Formula  Symmetry  Case  Theory  Computed energy gap [eV]
LuPtP  P-6m2  -  r²SCAN+SOC  0.00
Hf2O  -  (001)-oriented slab, thickness ≈ 8 Å, Zr substituted for the outermost Hf  HSE06 hybrid DFT  0.00
Y3RhNi (010) surface  P2_1/m  t_film = 5.9 Å  HSE06 hybrid DFT  0.00
SrYAuSe3 (010) surface  P2_1/m  t_film = 6.1 Å  HSE06 hybrid DFT  1.83
Y6RuSb2 (10-10) surface  P-62m  t_film = 7.0 Å  HSE12s  0.00
TiPdAl (10-10) surface  P6_3/mmc  t_film = 11.5 Å  GGA-PBEsol  0.00
AgCuAl2S4  I-42m  (100) surface, 5.3 Å film  GGA-PBEsol  0.86
CaY2Cu (110) surface  P4/mmm  t_film = 7.4 Å  HSEsol+SOC  0.00
Ti4MoCo3 (110) surface  P4/mmm  t_film = 6.4 Å  GGA-PBEsol  0.00
Sn3PbSe2Te2  Imm2  -  HSE06 hybrid DFT  0.21
FrCs2NbO4  I-42m  -  r2SCAN meta-GGA  3.87
U2Fe2Sn (100) surface  P4/mbm  t_film = 10.8 Å  HISS  0.00
ordered Mg0.8Zn0.2Ag  -  (110)-oriented slab, thickness t ≈ 9 Å  optB88-vdW  0.00
Ti4NiZn (110) surface  P4/mmm  t_film = 4.2 Å  PBEsol+DMFT  0.00
Al2GeSe  I-42d  -  HSE06 hybrid DFT  1.84
WAlN2  P3m1  -  HSE06 hybrid DFT  0.00
Li3AgCd2Ge2Se6Te2  P1  -  HSE06 hybrid DFT  1.51
CaPb3Cu4As4F4  I4mm  -  HSE06 hybrid DFT  0.00
Fe2NiP (100) surface  I-4  t_film = 8.9 Å  r2SCAN meta-GGA  0.00
CaOCl  C2/m  isolated sheet, 1L  HSE06+D3  5.19
NiAu4Ag (110) surface  P4/mmm  t_film = 8.1 Å  r²SCAN+rVV10  0.00
Y3Mn4Sn4  Immm  -  GGA-PBEsol  0.00
Pt4Cu5 (001) surface  I4/mmm  t_film = 3.8 Å  GGA-PBEsol  0.00
Ca2ScSbO6  P21/c  -  GGA-PBEsol  3.85